{"compound": "ordered Hf0.5Ti0.5N", "space_group": "P63/mmc, no. 194", "system": "neutral titanium on the hafnium site, 32-atom cell", "method": "MS1", "average DOS within approximately ±0.4 eV of the Fermi level [states/eV per atom]": 0.173}
{"compound": "La2Ni4AgSb3", "space_group": "P-4m2, no. 115", "method": "r2SCAN meta-GGA", "average DOS within approximately ±0.4 eV of the Fermi level [states/eV per atom]": 0.524}
{"compound": "Cu12AlSn3", "space_group": "P-6m2, no. 187", "method": "PET-OMat-S (machine-learned potential)", "heat of formation [eV/atom]": 0.0}
{"compound": "MgNbRuAl", "space_group": "F-43m", "system": "(110) surface, 17.7 Å film", "method": "DFT (PBEsol)", "vacuum work function [eV]": 4.2}
{"compound": "CrCo4", "space_group": "C2/m, no. 12", "method": "r2SCAN meta-GGA", "remark": "doubtful", "average DOS within approximately ±0.4 eV of the Fermi level [states/eV per atom]": 1.010, "near-EF spin polarization [%]": -59.23, "highest spin magnetic moment among all atomic sites [μ_B]": 2.547}
{"compound": "ordered Al0.5Ga0.5N", "space_group": "P3m1, no. 156", "method": "DFT (PBEsol)", "calculated Eg^dir [eV]": 2.729}
{"compound": "BaSrZrS2Te2", "space_group": "Cmcm", "method": "PET-OMat-S+D3(BJ) (machine-learned potential)", "volume [Å3/atom]": 30}
{"compound": "NbRu5 (100) surface", "space_group": "Cmmm, no. 65", "system": "7.6 Å film", "method": "vdW-DF3-opt1", "remark": "doubtful: the average over energy may be far from the value at the Fermi level itself, and can even change the other way", "average DOS within approximately ±0.2 eV of the Fermi level [states/eV per atom]": 1.415}
{"compound": "NbTe5", "space_group": "Cmcm, no. 63", "system": "niobium-site antimony, 1 in 6", "method": "optB88-vdW", "remark": "doubtful: it includes the strain energy of another functional's geometry", "substitution energy E_sub [eV]": 1.8}
{"compound": "K2NaIrH6", "space_group": "Fm-3m, no. 225", "system": "iridium-site titanium, 1 in 4", "method": "r2SCAN meta-GGA", "total spin magnetic moment of the cell [μ_B]": 1, "highest spin magnetic moment among all atomic sites [μ_B]": 0.638}
{"compound": "ZrMnGe2 (100) surface", "space_group": "P4/nmm, no. 129", "system": "11.2 Å film", "method": "PBEsol+DMFT", "calculated bandgap energy [eV]": 0.0}
{"compound": "rhombohedral BaBiO3", "system": "bismuth-site zirconium (site 1 of 2), 1 in 8", "method": "DFT (PBEsol)", "average DOS within approximately ±0.4 eV of the Fermi level [states/eV per atom]": 0.102}